First-principles data

r2SCAN+rVV10 predicts that Ba2PtAuAs2 in P-6m2 has a R at λ = 450 nm of 32 %, a R at λ = 550 nm of 38 %, a R at λ = 633 nm of 36 % and a R at λ = 650 nm of 36 %.
r2SCAN+rVV10 gives C$_{23}$H$_{32}$O$_6$ in P1 an elastic constant C$_{45}$ of -1.2 GPa, an elastic constant C$_{46}$ of 1.3 GPa and an elastic constant C$_{56}$ of -0.5 GPa.
r²SCAN predicts that TiPt$_5$Sb in P4/mmm has a L* of 85, a CIELAB a* of -3, a CIELAB yellow-blue coordinate b* of 0.00 and a CIELAB chroma of 3.
r²SCAN gives Ti$_4$NiAu in P4/mmm a NN Ti–Ni separation of 2.61 angstrom, a d$_{NN}$(Ti–Ti) of 2.80 angstrom and a NN Ti–Au separation of 2.85 angstrom.